Computed values

With DFT (r2SCAN), we obtain for Zr5Si4 (R-3m) an atomic volume of 20.3 Å3/atom.